DFT-r2SCAN predicts that Al4SnO8 (C2/m) has a computed maximum bandgap in the neighbourhood of the Fermi energy of 4.298 eV and a computed HOMO-LUMO energy gap ΔE_HL of 4.298 eV.
DFT-r2SCAN gives an aluminum atom occupying a silicon lattice site (Al_Si) (site 3 of 4) in TiPt2NiSi4 (Pm) (25% Al doping) a DOS near E_F (about ±0.4 eV) of 0.388 states/eV per atom.